Simulation summary

At the LDA level, ScCu2InO4 (space group P-3m1) (+1% biaxial strain in the (0001) plane) shows a total energy per atom referenced to zero strain of 1.506 meV/atom and an average of the two in-plane principal stresses (tension taken as positive) of 2.122 GPa. According to PET-OMat-S (machine-learned potential), tetragonal NdMn₂Si₂ (space group I4/mmm, tetragonal) (-2% uniaxial strain along [001]) has a total energy per atom referenced to zero strain of 2.567 meV/atom and an applied uniaxial stress (σ > 0 for tension) of -2.571 GPa. At the PET-OMat-S (machine-learned potential) level, CoNiGeSi (space group Pmm2) (-2.4% biaxial strain in the (010) plane) (remark: doubtful: it relaxed to a cell whose proportions differ from the given one's by over 8%) shows a total energy per atom referenced to zero strain of 7.834 meV/atom and an average of the two in-plane principal stresses (tension taken as positive) of -4.478 GPa. At the PET-OMat-S (machine-learned potential) level, orthorhombic Cs₃KRb₂Cl₃Br₃ (space group Cmm2, orthorhombic) (+2.4% biaxial strain in the (010) plane) shows a total energy per atom referenced to zero strain of 2.890 meV/atom and an average of the two in-plane principal stresses (tension taken as positive) of 0.497 GPa. According to rigid-ion Morse (force field), double perovskite Ca₂TiSiO₆ (+2.4% uniaxial strain along [001], other dimensions held) has a total energy per atom referenced to zero strain of 4.870 meV/atom and an applied uniaxial stress (σ > 0 for tension) of 5.967 GPa. According to PBE, rhombohedral ScInN₂ (space group R-3m, rhombohedral) (+1% biaxial strain in the (10-10) plane) has a total energy per atom referenced to zero strain of 2.646 meV/atom and an average of the two in-plane principal stresses (tension taken as positive) of 3.514 GPa. At the PET-MAD-S 1.6 (machine-learned potential) level, La3NbO7 (space group Cmcm) (-2.4% uniaxial strain along [100]) shows a total energy per atom referenced to zero strain of 4.212 meV/atom and an applied uniaxial stress (σ > 0 for tension) of -3.672 GPa. According to PBE, orthorhombic MgZn₂O₃ (space group Cmc2₁, orthorhombic) (+0.8% uniaxial strain along [010]) has a total energy per atom referenced to zero strain of 0.297 meV/atom and an applied uniaxial stress (σ > 0 for tension) of 0.962 GPa. At the MACE-MPA-0 (machine-learned potential) level, RuNiAl2 (space group P4/mmm) (+1.5% shear strain between [100] and [001]) shows a total energy per atom referenced to zero strain of 0.912 meV/atom and a shear stress of 1.511 GPa. According to PW91, high-temperature clinoenstatite (MgSiO3) (space group C2/c) (+3% biaxial strain in the (001) plane) has a total energy per atom referenced to zero strain of 9.141 meV/atom and an average of the two in-plane principal stresses (tension taken as positive) of 4.526 GPa. At the MACE-MPA-0 (machine-learned potential) level, orthorhombic PtSn₄ (space group Ccce, orthorhombic) (-1.5% biaxial strain in the (001) plane) shows a total energy per atom referenced to zero strain of 3.658 meV/atom and an average of the two in-plane principal stresses (tension taken as positive) of -1.652 GPa. According to r2SCAN+rVV10, monoclinic Ge₂Sb₄SeTe₇ (space group Cm, monoclinic) (-0.8% uniaxial strain along [010]) has a total energy per atom referenced to zero strain of 0.366 meV/atom and an applied uniaxial stress (σ > 0 for tension) of -0.489 GPa. According to PET-OMAD-S (machine-learned potential), monoclinic Ge₂SiN₄ (space group Cc, monoclinic) (+2.4% shear strain between [100] and [010]) has a total energy per atom referenced to zero strain of 3.188 meV/atom and a shear stress of 3.909 GPa. At the MACE-MPA-0 (machine-learned potential) level, orthorhombic Ba₂SrTi₃O₉ (space group Cmmm, orthorhombic) (+1.2% uniaxial strain along [100]) shows a total energy per atom referenced to zero strain of 1.525 meV/atom and an applied uniaxial stress (σ > 0 for tension) of 3.151 GPa. At the PET-MAD-S 1.6 (machine-learned potential) level, trigonal B₂AlP₂As (space group P3m1, trigonal) (+2.4% uniaxial strain along [0001]) shows a total energy per atom referenced to zero strain of 7.306 meV/atom and an applied uniaxial stress (σ > 0 for tension) of 6.384 GPa. At the PBEsol level, trigonal B₃As₂Sb (space group P3m1, trigonal) (-1.6% uniaxial strain along [0001]) shows a total energy per atom referenced to zero strain of 3.657 meV/atom and an applied uniaxial stress (σ > 0 for tension) of -4.841 GPa.